DFT results

Formula	Space group	Case	Method	Energy of formation [eV]
ordered Hf$_{0.5}$Zr$_{0.5}$O$_{2}$	#88	Vac$_{\mathrm{O}}^{×}$, 24-atom supercell, referenced to the pure elements	DFT-PBEsol	6.08